First-principles data

orthorhombic CuNbS3 (#62) by HSE06 => theoretical bandgap energy 0.98 eV
tetragonal Sr2FeSnO6 (#87) by r2SCAN+U => theoretical bandgap energy 0.00 eV
cubic Na2InSb (#225) by HSE06 => theoretical bandgap energy 0.21 eV
cubic K2PtBr6 by HSE06 with spin-orbit coupling => theoretical bandgap energy 1.94 eV
hexagonal Ti6AlGe (#187) by r²SCAN => theoretical bandgap energy 0.00 eV
orthorhombic Na2Li3AuS3 (#39) by DD-r2SCANH with spin-orbit coupling => theoretical bandgap energy 3.81 eV
tetragonal ZrO2 by evGW0 => theoretical bandgap energy 6.31 eV [experiment: band gap 5.8 eV (tetragonal)]
tetragonal Mg5BeSb2N2 (#123) by r²SCAN => theoretical bandgap energy 0.54 eV
orthorhombic CsCuSe (#63) by r²SCAN => theoretical bandgap energy 1.82 eV
trigonal AgTaSi2Se6 (#163) by r2SCAN+rVV10 => theoretical bandgap energy 0.73 eV
tetragonal Ag2Be3Te4 (#115) by r2SCAN+rVV10 => theoretical bandgap energy 1.35 eV
orthorhombic Cs2IrO3 (#71) by r2SCAN+rVV10 => theoretical bandgap energy 0.00 eV
Mn2GeTe3 (P63/mmc) by HSE06 => theoretical bandgap energy 0.81 eV
rhombohedral Na2PtBr6 (#148) by HSE06 => theoretical bandgap energy 2.61 eV
tetragonal SnBr2 (#95) by HSE06 => theoretical bandgap energy 1.73 eV [experiment: SnBr2 (Pnma): band gap 3.4 eV]
orthorhombic RbReN2 (#64) by r²SCAN => theoretical bandgap energy 0.00 eV